{"compound": "Tl2TeS4", "space_group": "C2/m, monoclinic", "method": "rev-vdW-DF2", "enthalpy of formation [eV/atom]": -0.10}
{"compound": "Mg2Pd2Ga", "space_group": "Immm, orthorhombic", "method": "PBEsol", "enthalpy of formation [eV/atom]": -0.62}
{"compound": "Ta3Mn5Co3Zn", "space_group": "P3m1, trigonal", "method": "PBEsol", "enthalpy of formation [eV/atom]": -0.22}
{"compound": "ordered BiSbS0.5Te2.5", "space_group": "P2/m, monoclinic", "method": "LDA", "remark": "doubtful: it includes the strain energy of another functional's geometry", "enthalpy of formation [eV/atom]": -0.17}
{"compound": "SrMg2Nb2O8", "space_group": "R3m", "method": "HSE06", "enthalpy of formation [eV/atom]": -2.68}
{"compound": "Pb4SnSe3Te2", "space_group": "R3m, rhombohedral", "method": "PBEsol", "enthalpy of formation [eV/atom]": -0.44}
{"compound": "Cr2Mn4Al3", "space_group": "P-3m1, trigonal", "method": "PBEsol", "enthalpy of formation [eV/atom]": -0.18}
{"compound": "ordered Ru2Si0.5Ge0.5", "space_group": "Pmn21, orthorhombic", "method": "r2SCAN", "enthalpy of formation [eV/atom]": -0.24}
{"compound": "Ta5B6", "space_group": "Cmmm, orthorhombic", "method": "PBEsol", "enthalpy of formation [eV/atom]": -0.84}
{"compound": "SrRh2Ga2", "space_group": "Fddd, orthorhombic", "method": "r2SCAN", "enthalpy of formation [eV/atom]": -0.77}
{"compound": "Rb2ReCl6", "space_group": "Fm-3m", "method": "r2SCAN", "enthalpy of formation [eV/atom]": -1.59}
{"compound": "MgAuSb", "space_group": "P63/mmc, hexagonal", "method": "PET-OMat-S (machine-learned potential)", "enthalpy of formation [eV/atom]": -0.14}
{"compound": "Cs2CdSnTeSe3", "space_group": "Cmm2, orthorhombic", "method": "PBEsol", "enthalpy of formation [eV/atom]": -0.78}
{"compound": "MnCoO4", "space_group": "P21, monoclinic", "method": "rVV10", "remark": "doubtful", "enthalpy of formation [eV/atom]": -1.41}
{"compound": "CsPb2F5", "space_group": "I4/mmm", "method": "rev-vdW-DF2", "enthalpy of formation [eV/atom]": -2.53}
{"compound": "ordered Cd0.5Zn0.5SiO3", "space_group": "P3m1, trigonal", "method": "LDA", "remark": "doubtful: it includes the strain energy of another functional's geometry", "enthalpy of formation [eV/atom]": -1.92}
{"compound": "In3S4", "space_group": "C2/m, monoclinic", "method": "revTPSS", "remark": "doubtful: it includes the strain energy of another functional's geometry", "enthalpy of formation [eV/atom]": -0.52}
{"compound": "Hf3Sn", "space_group": "Pm-3m, cubic", "method": "vdW-DF-C09", "enthalpy of formation [eV/atom]": -0.28}
{"compound": "C24H10F24N10Ir2", "space_group": "P-1, triclinic", "method": "HSE06", "remark": "doubtful: it includes the strain energy of another functional's geometry", "enthalpy of formation [eV/atom]": -0.76}
{"compound": "ordered Mg0.5Hg0.5S0.75Te0.25", "space_group": "Pmmm, orthorhombic", "method": "TM", "enthalpy of formation [eV/atom]": -0.64}
{"compound": "TiCu5Au4", "space_group": "C2/m, monoclinic", "method": "SevenNet-0 (machine-learned potential)", "enthalpy of formation [eV/atom]": -0.14}
{"compound": "MgZr3P", "space_group": "Pm-3m, cubic", "method": "PBEsol", "enthalpy of formation [eV/atom]": -0.36}
{"compound": "Ag3LaAs2", "space_group": "P-3m1", "method": "PBEsol", "enthalpy of formation [eV/atom]": -0.50}
{"compound": "VMoMnGe", "space_group": "F-43m, cubic", "method": "SCAN", "remark": "not the ground state; doubtful", "enthalpy of formation [eV/atom]": -0.17}
{"compound": "La4Zn2Ga", "space_group": "R-3m, rhombohedral", "method": "SG4", "enthalpy of formation [eV/atom]": -0.25}
{"compound": "NbNiSi", "space_group": "Imma, orthorhombic", "method": "RPA@r2SCAN", "enthalpy of formation [eV/atom]": -0.62}
{"compound": "AuCuIn2O2Se2", "space_group": "P-4m2, tetragonal", "method": "HSE06", "remark": "doubtful: it includes the strain energy of another functional's geometry", "enthalpy of formation [eV/atom]": -0.61}
{"compound": "W2CoIrSi2", "space_group": "R-3m, rhombohedral", "method": "PBEsol", "enthalpy of formation [eV/atom]": 0.11}
{"compound": "C3H20N4Se10", "space_group": "Fmm2, orthorhombic", "method": "LDA", "remark": "doubtful: it includes the strain energy of another functional's geometry", "enthalpy of formation [eV/atom]": -0.18}
{"compound": "LaAuCu2", "space_group": "Cmcm, orthorhombic", "method": "SevenNet-l3i5 (machine-learned potential)", "enthalpy of formation [eV/atom]": -0.40}
{"compound": "NaAlSiSe4", "space_group": "I-4", "method": "rSCAN", "enthalpy of formation [eV/atom]": -0.92}
{"compound": "Sc2FeAlC", "space_group": "P4/mmm", "method": "LDA", "enthalpy of formation [eV/atom]": -0.52}